Simulation summary

Crystal; Case; Method; Remark; Result
amorphous oxide of In and Ga in the atomic ratio 2:1; "In atom (bonded to 6 O; 3.94 Å from the defect) at two interstitial H from a split H2 (charge 0; as one H on metal and a hydroxyl; the metals nearest to either H are In at 1.8 Å, Ga at 2.6 Å, In at 2.7 Å, In at 2.7 Å and In at 2.8 Å)"; LAK on r2SCAN geometries; "such values missed their lab check, which had only other elements; a learned potential made the glass"; nuclear quadrupole interaction constant C_Q(¹¹⁵In) 236 MHz
non-crystalline In–Ga–Zn oxide with [In]:[Ga]:[Zn] = 1:3:2; "In atom (bonded to 6 O; 3.80 Å from the defect) at an O vacancy (charge +2; the missing O was bonded to 1 In, 2 Ga and 1 Zn; nearest metals In at 2.0 Å, Ga at 2.3 Å, Zn at 2.4 Å, Ga at 2.4 Å and In at 2.7 Å)"; LAK on r2SCAN geometries; "such values missed their lab check, which had only other elements; a learned potential made the glass; includes a lasting rearrangement of the glass"; nuclear quadrupole interaction constant C_Q(¹¹⁵In) 162 MHz
amorphous oxide of In and Zn in the atomic ratio 5:1; "In atom (neighbours O at 2.05, 2.05, 2.06 and 2.18 Å; nearest metal In at 3.16 Å; 2.43 Å from the defect) at an O vacancy (charge +2; the missing O was bonded to 4 In; nearest metals In at 2.4 Å, In at 2.4 Å, In at 2.5 Å, In at 2.6 Å and Zn at 3.7 Å)"; HSE06 on r2SCAN geometries; "such values missed their lab check, which had only other elements; a learned potential made the glass"; "nuclear quadrupole interaction constant C_Q(¹¹⁵In) 320 MHz; quadrupole asymmetry parameter η 0.17"
amorphous oxide of In and Ga in the atomic ratio 1:2; "In atom (bonded to 6 O; 3.87 Å from the defect) at an O vacancy (charge 0; the missing O was bonded to 1 In and 3 Ga; nearest metals Ga at 1.6 Å, Ga at 1.7 Å, Ga at 2.3 Å, In at 2.7 Å and Ga at 3.2 Å)"; r²SCAN; "such values missed their lab check, which had only other elements; a learned potential made the glass; the sign means little, as η is near 1"; "nuclear quadrupole interaction constant C_Q(¹¹⁵In) -105 MHz; quadrupole asymmetry parameter η 0.95"
non-crystalline In–Ga–Zn oxide with [In]:[Ga]:[Zn] = 4:1:1; "In atom (bonded to 4 O; to 5 O without the defect; 2.48 Å from the defect) at an O vacancy holding two H (charge +2; as one H on metal and a hydroxyl; the missing O was bonded to 4 In; nearest metals In at 2.1 Å, In at 2.3 Å, In at 2.5 Å, In at 2.6 Å and Ga at 3.3 Å)"; r²SCAN; "such values missed their lab check, which had only other elements; a learned potential made the glass"; "nuclear quadrupole interaction constant C_Q(¹¹⁵In) -274 MHz; quadrupole asymmetry parameter η 0.68"
non-crystalline In–Ga–Zn oxide with [In]:[Ga]:[Zn] = 2:1:3; In atom (bonded to 6 O at 2.08 to 2.59 Å), defect-free, quenched sample 6; LAK on r2SCAN geometries; "such values missed their lab check, which had only other elements; a learned potential made the glass; the sign means little, as η is near 1"; nuclear quadrupole interaction constant C_Q(¹¹⁵In) 159 MHz
non-crystalline In–Ga–Zn oxide with [In]:[Ga]:[Zn] = 1:2:1; "In atom (bonded to 5 O; 3.82 Å from the defect) at interstitial H (charge -1; as H on metal; nearest metals Ga at 1.6 Å, In at 2.1 Å, Zn at 2.9 Å, Zn at 3.4 Å and Zn at 3.4 Å)"; r²SCAN; "such values missed their lab check, which had only other elements; a learned potential made the glass; usually not the lowest form at this charge; includes a lasting rearrangement of the glass"; "nuclear quadrupole interaction constant C_Q(¹¹⁵In) -255 MHz; quadrupole asymmetry parameter η 0.69"
amorphous oxide of In and Zn in the atomic ratio 2:1; "In atom (bonded to 5 O; 3.53 Å from the defect) at an O vacancy holding one H (charge -1; as H on metal; the missing O was bonded to 3 In and 1 Zn; nearest metals In at 1.8 Å, In at 2.3 Å, Zn at 2.7 Å, In at 3.7 Å and In at 3.8 Å)"; HSE06 on r2SCAN geometries; "such values missed their lab check, which had only other elements; a learned potential made the glass; it may ionize in a larger cell; metals trap two of the electrons, and in HSE06 such forms are almost never as stable as charge +1; the sign means little, as η is near 1"; nuclear quadrupole interaction constant C_Q(¹¹⁵In) -262 MHz
amorphous In-Zn oxide (In:Zn = 1:1); "In atom (bonded to 5 O and 1 H; to 6 O without the defect; 2.08 Å from the defect) at an O vacancy holding two H (charge 0; as two H on metals; the missing O was bonded to 2 In and 2 Zn; nearest metals Zn at 2.0 Å, In at 2.1 Å, Zn at 2.5 Å, In at 2.7 Å and In at 3.4 Å)"; HSE06 on r2SCAN geometries; "such values missed their lab check, which had only other elements; a learned potential made the glass; the structure isn't a minimum in HSE06"; nuclear quadrupole interaction constant C_Q(¹¹⁵In) 222 MHz
amorphous In-Ga-Zn oxide (In:Ga:Zn = 3:1:1); "In atom (bonded to 6 O; 3.41 Å from the defect) at an O vacancy holding two H (charge 0; as two H on metals; the missing O was bonded to 3 In and 1 Zn; nearest metals In at 2.1 Å, In at 2.1 Å, Zn at 2.3 Å, In at 2.5 Å and Zn at 2.9 Å)"; LAK on r2SCAN geometries; "such values missed their lab check, which had only other elements; a learned potential made the glass"; nuclear quadrupole interaction constant C_Q(¹¹⁵In) -131 MHz
reduced-density amorphous InGaZnO4 (ρ = 5.24 g cm⁻³); "In atom (bonded to 5 O; 3.49 Å from the defect) at an O vacancy with one H 2.5 Å away (charge -1; as H on metal; the missing O was bonded to 1 In and 2 Zn; the metals nearest to the vacant site are Zn at 1.2 Å, In at 1.9 Å, Zn at 2.8 Å, Ga at 3.1 Å and Ga at 3.4 Å)"; r²SCAN; "such values missed their lab check, which had only other elements; a learned potential made the glass; metals trap two of the electrons, and in HSE06 such forms are almost never as stable as charge +1"; "nuclear quadrupole interaction constant C_Q(¹¹⁵In) -296 MHz; quadrupole asymmetry parameter η 0.43"
non-crystalline In–Ga–Zn oxide with [In]:[Ga]:[Zn] = 1:4:1; In atom (bonded to 5 O at 2.04 to 2.27 Å), defect-free, quenched sample 7; LAK on r2SCAN geometries; "such values missed their lab check, which had only other elements; a learned potential made the glass; the sign means little, as η is near 1"; nuclear quadrupole interaction constant C_Q(¹¹⁵In) -104 MHz
amorphous oxide of In and Ga in the atomic ratio 3:1; In atom (bonded to 5 O at 2.02 to 2.32 Å), defect-free, quenched sample 6; LAK on r2SCAN geometries; "such values missed their lab check, which had only other elements; a learned potential made the glass"; nuclear quadrupole interaction constant C_Q(¹¹⁵In) 271 MHz
non-crystalline In–Ga–Zn oxide with [In]:[Ga]:[Zn] = 5:1:6; "In atom (bonded to 5 O; 2.68 Å from the defect) at interstitial H (charge -1; as a hydroxyl; nearest metals In at 2.7 Å, Zn at 2.7 Å, Ga at 2.8 Å, Zn at 2.8 Å and Zn at 3.3 Å)"; HSE06 on r2SCAN geometries; "such values missed their lab check, which had only other elements; a learned potential made the glass; it may ionize in a larger cell; metals trap two of the electrons, and in HSE06 such forms are almost never as stable as charge +1"; nuclear quadrupole interaction constant C_Q(¹¹⁵In) 113 MHz
amorphous oxide of In and Zn in the atomic ratio 1:2; "In atom (bonded to 5 O; 2.98 Å from the defect) at an O vacancy holding one H (charge -1; as H on metal; the missing O was bonded to 5 Zn; nearest metals Zn at 1.8 Å, Zn at 1.9 Å, Zn at 2.1 Å, Zn at 2.2 Å and Zn at 2.3 Å)"; HSE06 on r2SCAN geometries; "such values missed their lab check, which had only other elements; a learned potential made the glass; it may ionize in a larger cell; metals trap two of the electrons, and in HSE06 such forms are almost never as stable as charge +1; the sign means little, as η is near 1"; nuclear quadrupole interaction constant C_Q(¹¹⁵In) -120 MHz
non-crystalline In–Ga–Zn oxide with [In]:[Ga]:[Zn] = 10:1:1; "In atom (bonded to 4 O; to 5 O without the defect; 2.24 Å from the defect) at an O vacancy (charge 0; the missing O was bonded to 4 In; nearest metals In at 1.4 Å, In at 2.1 Å, In at 2.2 Å, In at 2.5 Å and In at 3.8 Å)"; HSE06 on r2SCAN geometries; "such values missed their lab check, which had only other elements; a learned potential made the glass; it may ionize in a larger cell"; nuclear quadrupole interaction constant C_Q(¹¹⁵In) -94 MHz
amorphous In-Ga-Zn oxide (In:Ga:Zn = 3:2:1); In atom (bonded to 6 O at 2.06 to 2.41 Å) (the lower in coupling of 2 such), defect-free, quenched sample 4; LAK on r2SCAN geometries; "such values missed their lab check, which had only other elements; a learned potential made the glass"; nuclear quadrupole interaction constant C_Q(¹¹⁵In) -296 MHz
amorphous In2O3; "In atom (bonded to 6 O; 3.81 Å from the defect) at interstitial H (charge +1; as a hydroxyl; nearest metals In at 2.4 Å, In at 2.7 Å, In at 2.8 Å, In at 2.9 Å and In at 3.7 Å)"; r²SCAN; "such values missed their lab check, which had only other elements; a learned potential made the glass"; "nuclear quadrupole interaction constant C_Q(¹¹⁵In) 169 MHz; quadrupole asymmetry parameter η 0.46"
amorphous oxide of In and Zn in the atomic ratio 1:3; "In atom (bonded to 5 O; 2.60 Å from the defect) at interstitial H (charge +1; as a hydroxyl; nearest metals Zn at 2.3 Å, Zn at 2.4 Å, In at 2.6 Å, In at 2.8 Å and In at 2.9 Å)"; LAK on r2SCAN geometries; "such values missed their lab check, which had only other elements; a learned potential made the glass"; nuclear quadrupole interaction constant C_Q(¹¹⁵In) -208 MHz
non-crystalline In–Ga–Zn oxide with [In]:[Ga]:[Zn] = 2:3:1; "In atom (bonded to 6 O; to 5 O without the defect; 3.71 Å from the defect) at interstitial H (charge -1; as a hydroxyl; nearest metals Ga at 2.1 Å, Ga at 2.3 Å, In at 2.4 Å, Zn at 2.7 Å and Zn at 3.2 Å)"; HSE06 on r2SCAN geometries; "such values missed their lab check, which had only other elements; a learned potential made the glass; the structure isn't a minimum in HSE06; metals trap two of the electrons, and in HSE06 such forms are almost never as stable as charge +1; the sign means little, as η is near 1"; nuclear quadrupole interaction constant C_Q(¹¹⁵In) -243 MHz
amorphous In-Ga-Zn oxide (In:Ga:Zn = 2:1:1); "In atom (bonded to 6 O; 2.61 Å from the defect) at two interstitial H from a split H2 (charge 0; as one H on metal and a hydroxyl; the metals nearest to either H are In at 1.7 Å, Zn at 2.5 Å, Ga at 2.6 Å, In at 2.6 Å and Ga at 3.0 Å)"; LAK on r2SCAN geometries; "such values missed their lab check, which had only other elements; a learned potential made the glass; the structure isn't a minimum in HSE06; the sign means little, as η is near 1"; nuclear quadrupole interaction constant C_Q(¹¹⁵In) 82 MHz
amorphous In-Ga-Zn oxide (In:Ga:Zn = 5:1:3); "In atom (bonded to 5 O and 1 H; to 6 O without the defect; 2.09 Å from the defect) at an O vacancy holding one H (charge -1; as H on metal; the missing O was bonded to 3 In and 1 Zn; nearest metals In at 2.0 Å, In at 2.0 Å, Zn at 2.3 Å, In at 2.5 Å and In at 3.7 Å)"; HSE06 on r2SCAN geometries; "such values missed their lab check, which had only other elements; a learned potential made the glass; it may ionize in a larger cell; metals trap two of the electrons, and in HSE06 such forms are almost never as stable as charge +1"; nuclear quadrupole interaction constant C_Q(¹¹⁵In) -142 MHz
non-crystalline In–Ga–Zn oxide with [In]:[Ga]:[Zn] = 1:1:2; In atom (bonded to 5 O at 2.08 to 2.29 Å), defect-free, quenched sample 8; r2SCAN with semicore states; "such values missed their lab check, which had only other elements; a learned potential made the glass"; nuclear quadrupole interaction constant C_Q(¹¹⁵In) 271 MHz
amorphous oxide of In and Ga in the atomic ratio 1:1; "In atom (bonded to 6 O; to 7 O without the defect; 2.05 Å from the defect) at an O vacancy (charge +2; the missing O was bonded to 3 In and 1 Ga; nearest metals In at 2.0 Å, In at 2.1 Å, Ga at 2.3 Å, In at 2.5 Å and Ga at 3.3 Å)"; LAK on r2SCAN geometries; "such values missed their lab check, which had only other elements; a learned potential made the glass"; nuclear quadrupole interaction constant C_Q(¹¹⁵In) 144 MHz